According to r2SCAN shifted to the HSE06 gap, RbBiF6 in P42/mcm has a direct optical absorption onset E_onset at 1 μm⁻¹ of 5.66 eV, a theoretical E_onset − Eg of 0.19 eV, a direct optical absorption onset E_onset at 10 μm⁻¹ of 5.93 eV, a direct-transition absorption coefficient α(589 nm) of 0.00 per μm and an ideal PCE at 0.5 μm absorber thickness (direct transitions only) of 0.0 %.
According to r2SCAN+rVV10 shifted to the HSE06 gap, C16H8Br2N2 in Cc has a direct optical absorption onset E_onset at 1 μm⁻¹ of 2.92 eV, a theoretical E_onset − Eg of 0.01 eV, a direct optical absorption onset E_onset at 10 μm⁻¹ of 2.92 eV, a direct-transition absorption coefficient α(589 nm) of 0.00 per μm and an ideal PCE at 0.5 μm absorber thickness (direct transitions only) of 4.9 %.
At the r2SCAN+rVV10 shifted to the HSE06 gap level, C26H36N2O6P2 in P-1 shows a direct optical absorption onset E_onset at 1 μm⁻¹ of 5.61 eV, a theoretical E_onset − Eg of 0.05 eV, a direct optical absorption onset E_onset at 10 μm⁻¹ of 5.92 eV, a direct-transition absorption coefficient α(589 nm) of 0.00 per μm and an ideal PCE at 0.5 μm absorber thickness (direct transitions only) of 0.0 %.
At the r2SCAN shifted to the HSE06 gap level, SrCaYRuO6 in Pc shows a direct optical absorption onset E_onset at 1 μm⁻¹ of 2.82 eV, a theoretical E_onset − Eg of 0.02 eV, a direct optical absorption onset E_onset at 10 μm⁻¹ of 3.11 eV, a direct-transition absorption coefficient α(589 nm) of 0.00 per μm and an ideal PCE at 0.5 μm absorber thickness (direct transitions only) of 6.7 %.